r²SCAN predicts that a Ga atom (bonded to 4 O; 3.09 Å from the defect) at interstitial H (charge -1; as a hydroxyl; nearest metals Ga at 2.3 Å, Ga at 2.4 Å, Ga at 3.0 Å, Ga at 3.0 Å and Ga at 3.1 Å) in reduced-density amorphous InGaZnO4 (ρ = 5.53 g cm⁻³) (remark: such values missed their lab check; a learned potential made the glass; metals trap two of the electrons, and in HSE06 such forms are almost never as stable as charge +1; includes a lasting rearrangement of the glass) has a ⁷¹Ga NMR quadrupolar coupling parameter C_Q of 16.9 MHz and an asymmetry parameter η of the electric field gradient tensor of 0.81.